{"formula": "zinc-blende indium monophosphide", "sg": "F-43m, #216", "case": "Ge_P defect, charge 0, spin 1/2, about C1 symmetry, nucleus: P with 4 In at 2.55 to 2.58 Å, 4.13 Å from the atom with the most spin", "xc": "DD-PBE0 on HSE06 geometries", "remark": "sensitive to the k-mesh; the isotropic part lacks core polarization", "A_iso(³¹P) [MHz]": 15.6, "³¹P dipolar HFC A_dip (A∥ = A_iso + 2A_dip) [MHz]": 15.8}